{"compound": "GaBi2SbTe6", "space_group": "Pm", "system": "30% unlike-species pairs, Pm ordering", "method": "r²SCAN", "remark": "doubtful: the cells may differ in a second way, such as a distortion that only some of them made, so their differences needn't come from the stated change", "calculated band-gap energy [eV]": 0.00}
{"compound": "Y3Cr5O12", "space_group": "Ia-3d", "method": "LDA", "DOS near EF (about ±0.4 eV) [states/eV per atom]": 0.406, "electron spin polarization in an energy window around EF [%]": 95.52, "largest local spin magnetic moment μ_spin [μ_B]": 2.840}
{"compound": "rhodium cobalt selenide (Rh2CoSe6)", "space_group": "C2/m", "method": "PET-OMat-S (machine-learned potential)", "compression modulus [GPa]": 88}
{"compound": "AgCu8", "space_group": "P-31m", "system": "+1% uniaxial strain along [1-100], other dimensions held", "method": "GGA-PBEsol", "strain energy [meV per atom]": 0.752, "σ_uniaxial (tensile > 0) [GPa]": 2.490}
{"compound": "ScYSe2O6F2", "space_group": "Pm", "method": "RS-DDH", "calculated band-gap energy [eV]": 6.40}
{"compound": "Pt2Sn", "space_group": "P63/mmc", "method": "GGA-PBEsol", "enthalpy of formation [eV per atom]": -0.34}
{"compound": "Ni2CuSn intermetallic", "space_group": "F-43m", "method": "r²SCAN", "calculated band-gap energy [eV]": 0.00}
{"compound": "zirconium sulfide (Zr3S)", "space_group": "P6_322", "method": "r²SCAN", "C44 [GPa]": 44.51, "νH": 0.346, "polycrystalline P-wave velocity [km/s]": 5.392, "polycrystalline shear wave velocity [km/s]": 2.614, "Debye temperature derived from elastic moduli [K]": 313.1}